formula; case; method; remark; result
clean Mo(110); "C atom (bonded to 3 H and O; one of 4 alike) of intact adsorbed Ti(OMe)4, at a coverage of 0.89/nm²"; r2SCAN ΔSCF on r2SCAN+rVV10 geometries; its lab check passed, but had no case like this; C 1s binding energy (referenced to the Fermi level, calibrated to one measured line) 286.27 eV
bare TiN(100); "C atom (in C3H7O; bonded to H, O and 2 C) of the adsorbed product of the step Ti(OiPr)4 → Ti(OiPr)3* + OiPr*, coverage 0.86 per nm²"; RPBE ΔSCF on r2SCAN+rVV10 geometries; "its lab check passed, but had no case like this; not fully relaxed in its magnetic state; the product may have lower forms; the hole is probably overscreened in this small cell"; C 1s binding energy (referenced to the Fermi level, calibrated to one measured line) 287.38 eV
low-cristobalite SiO2 (101) facet terminated by single silanols at 4.9/nm²; "C atom (in C8H23OSb2Si2; bonded to 2 H, O and C) of the adsorbed product of the step O-Sb(OEt)2* + Sb(SiMe3)3 → O-Sb(OEt)(Sb(SiMe3)2)* + SiMe3(OEt) (earlier: Sb(OEt)3 binds at O-H and loses OEt as EtOH), at a coverage of 0.61/nm²"; HSE06 ΔSCF on r2SCAN+rVV10 geometries; "its lab check passed, but had no case like this; the product may have lower forms; less sure, as electrons probably drifted into a level that the hole pulls down"; binding energy Eb of the carbon 1s level with respect to the vacuum level of the surface without adsorbates (calibrated to one measured line) 291.87 eV
fluorinated (-111) surface of monoclinic HfO2 with 18.3 F atoms per nm²; "C atom (bonded to 2 C and F; one of 2 alike) of intact adsorbed hexafluorobutadiene, at a coverage of 0.76/nm²"; PBEsol ΔSCF on r2SCAN+rVV10 geometries; "its lab check passed, but had no case like this; the surface is metastable, as it has a lower form"; binding energy Eb of the carbon 1s level with respect to the vacuum level of the surface without adsorbates (calibrated to one measured line) 293.50 eV
clean Rh(111); C atom (bonded to 3 H, and to 3 Rh of the surface) of intact adsorbed CH3, at a coverage of 1.01/nm²; r2SCAN ΔSCF on r2SCAN+rVV10 geometries; -; C 1s binding energy (referenced to the Fermi level, calibrated to one measured line) 284.02 eV
hydroxylated monoclinic ZrO2 (001) facet with 7.5 μ-OH groups per nm²; "C atom (in C6H17HfN2O; bonded to 3 H and C; one of 2 alike) of the adsorbed product of the step O-Hf(NEtMe)3* + H2O → O-Hf(NEtMe)2(OH)* + HNEtMe (earlier: Hf(NEtMe)4 binds at O-H and loses NEtMe as HNEtMe), at a coverage of 0.93/nm²"; PBEsol ΔSCF on r2SCAN+rVV10 geometries; "its lab check passed, but had no case like this; the product may have lower forms"; binding energy Eb of the carbon 1s level with respect to the vacuum level of the surface without adsorbates (calibrated to one measured line) 289.45 eV
bare (0001) β-Si3N4; "C atom (bonded to O and Mo; C-O 1.15 Å, C-Mo 1.98 Å; one of 3 alike) of intact adsorbed Mo(CO)6, at a coverage of 0.67/nm²"; PBEsol ΔSCF on r2SCAN+rVV10 geometries; "its lab check passed, but had no case like this; the surface is metastable, as it has a lower form; at best metastable, as a reacted form is lower"; binding energy Eb of the carbon 1s level with respect to the vacuum level of the surface without adsorbates (calibrated to one measured line) 292.41 eV
clean Ti(0001); "C atom (in C4H10NSi; bonded to 2 H and Si, and to 3 Ti of the surface) of reacted SiMe2(NMe2)2 (split into C4H10NSi (on Ti), 2 × H (on Ti) and C2H6N (on Ti)), at a coverage of 0.84/nm²"; PBEsol ΔSCF on r2SCAN+rVV10 geometries; "its lab check passed, but had no case like this; other products may be lower"; C 1s binding energy (referenced to the Fermi level, calibrated to one measured line) 283.88 eV
hydroxylated α-Al2O3(0001) slab carrying 15.3 bridging OH groups per square nanometer of surface; "C atom (in C6H14O3V; bonded to H, O and 2 C; one of 2 alike) of the adsorbed product of the step O-H* + VO(OiPr)3 → O-VO(OiPr)2* + iPrOH, at a coverage of 0.73/nm²"; PBEsol ΔSCF on r2SCAN+rVV10 geometries; "its lab check passed, but had no case like this; the product may have lower forms"; binding energy Eb of the carbon 1s level with respect to the vacuum level of the surface without adsorbates (calibrated to one measured line) 291.21 eV
adsorbate-free (100) surface of Si0.5Ge0.5 with p(2×2)-ordered tilted dimers; C atom (bonded to H, 2 C and O) of intact adsorbed iPrOH, at a coverage of 0.82/nm²; HSE06 ΔSCF on r2SCAN+rVV10 geometries; "one random arrangement of the alloy; less sure, as electrons probably drifted into a level that the hole pulls down"; binding energy Eb of the carbon 1s level with respect to the vacuum level of the surface without adsorbates (calibrated to one measured line) 292.25 eV
bare, unpassivated (110) RuAl; "C atom (bonded to O and Co, and to Ru of the surface; one of 2 alike) of intact adsorbed dicobalt hexacarbonyl tert-butylacetylene, at a coverage of 1.00/nm²"; PBEsol ΔSCF on r2SCAN+rVV10 geometries; "its lab check passed, but had no case like this; partly dissociated, with a bond stretched by over 18%; at best metastable, as a reacted form is lower"; C 1s binding energy (referenced to the Fermi level, calibrated to one measured line) 285.39 eV
clean Cu(111); "C atom (in C4H12N2Ti; bonded to 3 H and N; C-N 1.44 Å; one of 3 alike) of the adsorbed product of the step Ti(NMe2)3* → Ti(NMe2)2* + NMe2* (earlier: Ti(NMe2)4 dissociates at its bond to NMe2), at a coverage of 1.14/nm²"; PBEsol ΔSCF on r2SCAN+rVV10 geometries; "its lab check passed, but had no case like this; the product may have lower forms"; C 1s binding energy (referenced to the Fermi level, calibrated to one measured line) 285.69 eV
bare W(110); "C atom (bonded to 2 C and N, and to W of the surface; C-C 1.42 to 1.46 Å, C-N 1.44 Å, C-surface W 2.43 Å) of intact adsorbed benzotriazole, coverage 0.88 per nm²"; PBEsol ΔSCF on r2SCAN+rVV10 geometries; its lab check passed, but had no case like this; C 1s binding energy (referenced to the Fermi level, calibrated to one measured line) 285.92 eV
clean rutile TiO2(110) surface; "C atom (in C5HF6O2; bonded to 3 F and C; one of 2 alike) of reacted hexafluoroacetylacetone (enol) (split into C5HF6O2 (on Ti) and H (on O)), at a coverage of 0.87/nm²"; r2SCAN ΔSCF on r2SCAN+rVV10 geometries; "its lab check passed, but had no case like this; other products may be lower"; binding energy Eb of the carbon 1s level with respect to the vacuum level of the surface without adsorbates (calibrated to one measured line) 297.88 eV
OH/H-terminated Ge(100)-(2×1) (one of each per dimer, all OH on the same side of the dimer row); "C atom (in C4H13N2Si; bonded to 3 H and N; one of 4 alike) of the adsorbed product of the step O-H* + SiH(NMe2)3 → O-SiH(NMe2)2* + HNMe2, at a coverage of 0.78/nm²"; PBEsol ΔSCF on r2SCAN+rVV10 geometries; "its lab check passed, but had no case like this; the product may have lower forms"; binding energy Eb of the carbon 1s level with respect to the vacuum level of the surface without adsorbates (calibrated to one measured line) 290.54 eV
bare (010) β-Ga2O3; "C atom (in C4H10AlO; bonded to 3 H and C; 2.6 Å above the adsorbate-free surface's top heavy atom) of reacted AlMe2(OiPr) (split into C4H10AlO (on Ga and O) and CH3 (on Ga)), at a coverage of 0.73/nm²"; r2SCAN ΔSCF on r2SCAN+rVV10 geometries; "its lab check passed, but had no case like this; the surface is metastable, as it has a lower form; other products may be lower"; binding energy Eb of the carbon 1s level with respect to the vacuum level of the surface without adsorbates (calibrated to one measured line) 290.31 eV